DFT results

cubic CdS(100) on tetragonal SmSF(001) / r2SCAN+rVV10 / work per unit area to separate the interface into two free surfaces: 0.35 J/m^2 / closest atomic contact across the interface: 2.72 Å / interfacial dipole shift: 0.08 eV
cubic LaS(100)/rhombohedral CuGaO$_2$(01$\bar{1}$2) interface / r2SCAN+rVV10 with HSE06 band edges (remark: this method failed a lab check: a barrier's change between two metals on one substrate) / n-type Schottky barrier: 0.81 eV / p-type Schottky barrier: 1.63 eV
tetragonal CuAl$_2$(211) on tetragonal BiOF(001) / r2SCAN+rVV10 / closest atomic contact across the interface: 1.77 Å / interfacial dipole shift: 0.32 eV
La_Si substitutional defect at the Si(110)-SiO$_2$ interface, abrupt-interface model, 1.59×10¹⁴ cm⁻² / r2SCAN (remark: includes band bending; an idealized interface; this method failed its lab check) / ΔV$_{dopant}$ (electron energy, SiO$_2$ − Si): -0.67 eV